With HSE06@PBE, we obtain for a nanosheet of WMoSe3Te (remark: doubtful) a VBM depth below vacuum of 5.4 eV.